Computed values

HSE gives InAl₃P₃As (Pmm2) (biaxially strained by -0.75% in the (001) plane) a computed band gap of 2.01 eV.

GGA-PBEsol predicts that Sr₂PtH₄ (I4/mmm) (biaxially strained by +2% in the (001) plane) has a lowest optical phonon at the zone centre (negative if imaginary) of 80.72 cm⁻¹.

HSE predicts that Sn₂GeC₅ (Pm) has a computed band gap of 0.00 eV.

GGA-PBEsol predicts that LiZrPtGa (F4̄3m) has a static dielectric constant of 24.9.

HSE predicts that Sc₂Te (I4/mmm) (biaxially strained by +3% in the (001) plane) has a lowest optical phonon at the zone centre (negative if imaginary) of 85.87 cm⁻¹.

r2SCAN+SOC gives LaYCu2 (Fm-3m) a density of states within about 0.2 eV of the Fermi level of 0.675 states/eV per atom.

r2SCAN0 gives Ca₃Ga₂Sb₄ (C2/c) (remark: doubtful) a computed smallest direct gap of 1.200 eV.

r²SCAN predicts that RbReCl₆ (R3̄) (with the lattice vectors of CsReCl₆) has a density of states within about 0.2 eV of the Fermi level of 0.555 states/eV per atom, a spin polarisation near the Fermi level of 100 % and a largest spin moment on one atom of 1.415 μB.

PET-MAD-S 1.6 (machine-learned potential) gives La4Pt4MgCd (C2/m) a shear modulus (Hill average) of 18.52 GPa, a Young's modulus (Hill average) of 51.23 GPa, a highest zone-centre vibration of the computed cell of 247.8 cm⁻¹, an energy of mixing from La2Pt2Mg and La2Pt2Cd in the Immm structure of -3.340 meV/atom, a Poisson's ratio (Hill average) of 0.383 and a longitudinal speed of sound in a polycrystal of 3.093 km/s.

SevenNet-0+D3(BJ) (machine-learned potential) predicts that Lu₄S₃O₄ (Amm2) has a lowest optical phonon at the zone centre (negative if imaginary) of 62.25 cm⁻¹.

GGA-PBEsol predicts that Ag2InGaO4 (R-3m) (1 + 1 superlattice) has a mean electron effective mass of 0.30 m_e.

GGA-PBEsol predicts that FeCr₂S₄ (C2/m) (at 3 GPa) has a lowest optical phonon at the zone centre (negative if imaginary) of 143.8 cm⁻¹.

r²SCAN gives 10H-SiC (P3m1) (at 12 GPa) a change in volume of -4.691 %.

MACE-MPA-0 (machine-learned potential) gives NiAs-type BaO (P63/mmc) a lowest optical phonon at the zone centre (negative if imaginary) of 77.68 cm⁻¹.

r²SCAN predicts that MgYCu₄ (F4̄3m) has a volume of 15.3 Å³/atom.

SevenNet-l3i5 (machine-learned potential) predicts that La₃ZrO (Pm3̄m) (remark: without LO-TO splitting) has a highest zone-center phonon frequency of 230 cm-1.

DFT-LDA gives Tl₂ZrBr₆ (R3̄) a mean electron effective mass of 1.44 m_e.

r2SCAN+D3(BJ) gives MgTaN2 (R-3m) a computed band gap of 0.00 eV.

r²SCAN predicts that Tl₃TeBr (C2/m) (biaxially strained by +1.5% in the (100) plane) has a lowest optical phonon at the zone centre (negative if imaginary) of 16.23 cm⁻¹.

GGA-PBEsol gives K₃AuS₂ (R3̄c) a mean electronic relative permittivity of 3.595, a long-wavelength refractive index (mean over directions) of 1.896 and a birefringence (extraordinary less ordinary index) of 0.349.

HSE gives BaCaAu₂P₂ (P3̄m1) a computed band gap of 0.00 eV.

GGA-PBEsol predicts that CsRbInGaO₄ (I4̄) has a static dielectric constant of 11.9.

GGA-PBEsol predicts that HgSn3S2Te2 (Cm) has a mean distance from the Sn site to its first shell of neighbours of 2.779 Å.

r²SCAN predicts that LiCa₂AgBr₆ (R3) has a volume of 28.9 Å³/atom.